Task: estimate the hybrid DFT (HSE06) result for cubic TiCuAl₆ (Fm3̄m).
Answer: electronic density of states near the Fermi level (within about 0.2 eV) 0.246 states/eV per atom, VRH shear modulus G 62.88 GPa, modulus of elasticity (Hill average) 157.6 GPa, elastic stiffness constant C11 170.3 GPa, elastic stiffness constant C12 74.80 GPa and elastic stiffness constant C44 75.58 GPa

Task: estimate the rVV10 result for trigonal PtSnTe₃S (P3m1) (ε = +1% along [112̄0], all other strain components zero).
Answer: electronic density of states near the Fermi level (within about 0.2 eV) 0.520 states/eV per atom, energy difference ΔE with respect to the unstrained lattice 0.805 meV atom⁻¹ and σ (uniaxial, tension positive) 0.935 GPa

Q: What does HSE06+D3(BJ) give for trigonal ordered PtSe₁.₅Te₀.₅ (P3m1) (pressurized to 0.5 GPa)?
A: The electronic density of states near the Fermi level (within about 0.2 eV) is 0.217 states/eV per atom.

Task: estimate the r²SCAN+D3(BJ) result for trigonal HfZrSe₃Te (P3m1) (ε_[11̄00] = -1.5%, uniaxial).
Answer: electronic density of states near the Fermi level (within about 0.2 eV) 0.156 states/eV per atom, energy difference ΔE with respect to the unstrained lattice 1.980 meV atom⁻¹ and σ (uniaxial, tension positive) -1.522 GPa